DFT results

## Zr3O3N2 (Cm)
DFT (r2SCAN) results
F_vib including zero-point energy at 50 K: 69 meV/atom
F_vib including zero-point energy at 100 K: 68 meV/atom
F_vib including zero-point energy at 200 K: 60 meV/atom
F_vib including zero-point energy at 298 K: 45 meV/atom
F_vib including zero-point energy at 600 K: -36 meV/atom
F_vib including zero-point energy at 1000 K: -200 meV/atom

## V2Mg2BaO8 (R-3)
DFT (r2SCAN) results
mean onsite force constant of the barium atoms: 64 N/m
mean onsite force constant of the magnesium atoms: 163 N/m
mean onsite force constant of the vanadium atoms: 816 N/m
mean onsite force constant of the oxygen atoms: 247 N/m

## dipotassium carbonate (P21/c)
DFT (r2SCAN) results
√⟨u²⟩ per Cartesian component for K at 0 K: 0.063 Å
√⟨u²⟩ per Cartesian component for C at 0 K: 0.057 Å
√⟨u²⟩ per Cartesian component for O at 0 K: 0.074 Å

## silver nitrate (R3c)
DFT (r2SCAN) results
first moment of the normalized silver partial phonon density of states: 72 cm^-1
first moment of the normalized nitrogen partial phonon density of states: 906 cm^-1
first moment of the normalized oxygen partial phonon density of states: 461 cm^-1